{"compound": "trigonal Ti2NbTe6", "space_group": "P-31m, No. 162", "system": "spin-orbit: if heavy", "method": "Eliashberg theory (on r²SCAN's linear response, with PBEsol's spin-orbit correction)", "isotropic Eliashberg T_c [K]": 2.4, "anisotropic Migdal–Eliashberg critical temperature T_c (r²SCAN, SOC-corrected where applicable) [K]": 2.7, "λ_ep": 0.69, "logarithmic average phonon frequency ω_log in r2SCAN, including any spin-orbit correction [meV]": 9.1, "linear specific heat coefficient γ_el (r2SCAN, incl. any SOC correction) [mJ/(mol K²)]": 20.72, "clean-limit London penetration depth (r2SCAN, with any spin-orbit correction) [nm]": 87}
{"compound": "Li2PdH3", "space_group": "Immm", "method": "isotropic Eliashberg theory in PBEsol", "isotropic Eliashberg T_c [K]": 11.3}
{"compound": "Pt3Ga7", "space_group": "Im-3m", "method": "isotropic Eliashberg theory in r²SCAN", "isotropic Eliashberg T_c [K]": 0.0}
{"compound": "antiperovskite Sc3InB", "space_group": "Pm-3m, No. 221", "system": "spin-orbit: if heavy", "method": "isotropic Eliashberg theory in r²SCAN", "isotropic Eliashberg T_c [K]": 3.7}
{"compound": "Ba2PbBi2", "space_group": "Immm", "system": "spin-orbit: if heavy", "method": "Eliashberg theory (on r²SCAN's linear response, with PBEsol's spin-orbit correction)", "isotropic Eliashberg T_c [K]": 1.5, "anisotropic Migdal–Eliashberg critical temperature T_c (r²SCAN, SOC-corrected where applicable) [K]": 1.5, "λ_ep": 0.68, "logarithmic average phonon frequency ω_log in r2SCAN, including any spin-orbit correction [meV]": 5.6, "linear specific heat coefficient γ_el (r2SCAN, incl. any SOC correction) [mJ/(mol K²)]": 8.00, "clean-limit London penetration depth (r2SCAN, with any spin-orbit correction) [nm]": 94}
{"compound": "cubic Sc2Rh6B", "space_group": "Fm-3m, No. 225", "method": "isotropic Eliashberg theory in r²SCAN", "isotropic Eliashberg T_c [K]": 0.0}
{"compound": "rhombohedral Mg3B2O2", "space_group": "R-3m, No. 166", "method": "isotropic Eliashberg theory in r²SCAN", "isotropic Eliashberg T_c [K]": 12.8}
{"compound": "hexagonal Nd2Zn6Ge3", "space_group": "P-62m, No. 189", "method": "isotropic Eliashberg theory in r²SCAN", "isotropic Eliashberg T_c [K]": 0.0}
{"compound": "rhombohedral Be3Ti4N6", "space_group": "R3m, No. 160", "method": "isotropic Eliashberg theory in PBEsol", "isotropic Eliashberg T_c [K]": 2.3}
{"compound": "LiPd2Si", "space_group": "Fm-3m", "system": "spin-orbit: if heavy", "method": "isotropic Eliashberg theory in r²SCAN", "isotropic Eliashberg T_c [K]": 1.0}
{"compound": "monoclinic Li3B4C4", "space_group": "P2/m, No. 10", "method": "isotropic Eliashberg theory in r²SCAN", "isotropic Eliashberg T_c [K]": 29.1}
{"compound": "rhombohedral SrCu2Be", "space_group": "R-3m, No. 166", "method": "isotropic Eliashberg theory in r²SCAN", "isotropic Eliashberg T_c [K]": 0.6}
{"compound": "trigonal Al2Ti6N9H2", "space_group": "P-3m1, No. 164", "system": "spin-orbit: if heavy", "method": "isotropic Eliashberg theory in r²SCAN", "isotropic Eliashberg T_c [K]": 7.3}
{"compound": "trigonal TiTaVC3", "space_group": "P3m1, No. 156", "system": "spin-orbit: if heavy", "method": "Eliashberg theory (on r²SCAN's linear response, with PBEsol's spin-orbit correction)", "isotropic Eliashberg T_c [K]": 8.3, "anisotropic Migdal–Eliashberg critical temperature T_c (r²SCAN, SOC-corrected where applicable) [K]": 8.0, "λ_ep": 0.72, "logarithmic average phonon frequency ω_log in r2SCAN, including any spin-orbit correction [meV]": 27.9, "linear specific heat coefficient γ_el (r2SCAN, incl. any SOC correction) [mJ/(mol K²)]": 7.41, "London magnetic penetration depth of the defect-free crystal [nm]": 57}
{"compound": "AlB2", "space_group": "P6/mmm", "method": "isotropic Eliashberg theory in PBEsol", "isotropic Eliashberg T_c [K]": 1.4}
{"compound": "hexagonal Ti2VMoC4", "space_group": "P63/mmc, No. 194", "method": "isotropic Eliashberg theory in r²SCAN", "isotropic Eliashberg T_c [K]": 0.7}
{"compound": "Pd2PbBi4", "space_group": "I4/mmm", "method": "isotropic Eliashberg theory in PBEsol", "isotropic Eliashberg T_c [K]": 3.4}
{"compound": "hexagonal TmTa3B8", "space_group": "P6/mmm, No. 191", "method": "isotropic Eliashberg theory in r²SCAN", "isotropic Eliashberg T_c [K]": 0.9}
{"compound": "orthorhombic Ti3ZnO", "space_group": "Cmcm, No. 63", "method": "isotropic Eliashberg theory in r²SCAN", "isotropic Eliashberg T_c [K]": 0.6}
{"compound": "hexagonal scandium monocarbide", "space_group": "P-62m, No. 189", "method": "isotropic Eliashberg theory in r²SCAN", "isotropic Eliashberg T_c [K]": 0.3}
{"compound": "rhombohedral Li2MgB2", "space_group": "R-3m, No. 166", "system": "spin-orbit: if heavy", "method": "isotropic Eliashberg theory in r²SCAN", "isotropic Eliashberg T_c [K]": 1.7}
{"compound": "tetragonal TiZn2In", "space_group": "P4/mmm, No. 123", "method": "isotropic Eliashberg theory in r²SCAN", "isotropic Eliashberg T_c [K]": 0.0}
{"compound": "tetragonal AlTi4N5", "space_group": "I4/mmm, No. 139", "system": "spin-orbit: if heavy", "method": "isotropic Eliashberg theory in r²SCAN", "isotropic Eliashberg T_c [K]": 16.0}
{"compound": "monoclinic HfZr5N6", "space_group": "C2/m, No. 12", "method": "isotropic Eliashberg theory in r²SCAN", "isotropic Eliashberg T_c [K]": 12.5}
{"compound": "cubic V6IrSi", "space_group": "Pm-3, No. 200", "system": "spin-orbit: if heavy", "method": "Eliashberg theory (on r²SCAN's linear response, with PBEsol's spin-orbit correction)", "isotropic Eliashberg T_c [K]": 12.2, "anisotropic Migdal–Eliashberg critical temperature T_c (r²SCAN, SOC-corrected where applicable) [K]": 14.1, "λ_ep": 0.85, "logarithmic average phonon frequency ω_log in r2SCAN, including any spin-orbit correction [meV]": 25.0, "linear specific heat coefficient γ_el (r2SCAN, incl. any SOC correction) [mJ/(mol K²)]": 41.23, "clean-limit London penetration depth (r2SCAN, with any spin-orbit correction) [nm]": 93}
{"compound": "hexagonal Ta4W3", "space_group": "P6/mmm, No. 191", "system": "spin-orbit: if heavy", "method": "Eliashberg theory (on r²SCAN's linear response, with PBEsol's spin-orbit correction)", "isotropic Eliashberg T_c [K]": 3.1, "anisotropic Migdal–Eliashberg critical temperature T_c (r²SCAN, SOC-corrected where applicable) [K]": 3.4, "λ_ep": 0.64, "logarithmic average phonon frequency ω_log in r2SCAN, including any spin-orbit correction [meV]": 14.3, "linear specific heat coefficient γ_el (r2SCAN, incl. any SOC correction) [mJ/(mol K²)]": 26.39, "clean-limit London penetration depth (r2SCAN, with any spin-orbit correction) [nm]": 60}
{"compound": "orthorhombic Y2PaRu2", "space_group": "Immm, No. 71", "method": "isotropic Eliashberg theory in r²SCAN", "isotropic Eliashberg T_c [K]": 6.0}
{"compound": "Zr7TaN8", "space_group": "Fm-3m", "method": "isotropic Eliashberg theory in PBEsol", "isotropic Eliashberg T_c [K]": 11.0}
{"compound": "rock salt scandium monoselenide", "system": "spin-orbit: if heavy", "method": "isotropic Eliashberg theory in r²SCAN", "isotropic Eliashberg T_c [K]": 10.1}
{"compound": "tetragonal Ti2V2W3Zn", "space_group": "P4mm, No. 99", "system": "spin-orbit: if heavy", "method": "Eliashberg theory (on r²SCAN's linear response, with PBEsol's spin-orbit correction)", "isotropic Eliashberg T_c [K]": 3.0, "anisotropic Migdal–Eliashberg critical temperature T_c (r²SCAN, SOC-corrected where applicable) [K]": 3.5, "λ_ep": 0.62, "logarithmic average phonon frequency ω_log in r2SCAN, including any spin-orbit correction [meV]": 17.1, "linear specific heat coefficient γ_el (r2SCAN, incl. any SOC correction) [mJ/(mol K²)]": 27.72, "clean-limit London penetration depth (r2SCAN, with any spin-orbit correction) [nm]": 58}
{"compound": "tetragonal Ac2Rh3PdGe4", "space_group": "P-4m2, No. 115", "method": "isotropic Eliashberg theory in r²SCAN", "isotropic Eliashberg T_c [K]": 3.7}
{"compound": "cubic Zr3Nb3C", "space_group": "Fd-3m, No. 227", "system": "spin-orbit: if heavy", "method": "isotropic Eliashberg theory in r²SCAN", "isotropic Eliashberg T_c [K]": 16.5}